Crystal  Space group  Case  expt.  Functional  Specific surface energy [J/m^2]
baddeleyite-type TiO2(100) surface  P21/c, No. 14  4.7 Å film  TiO2 (rutile, P42/mnm): mean surface energy 2.2 J/m² (surface enthalpy)  PET-MAD-S 1.6 (machine-learned potential)  1.13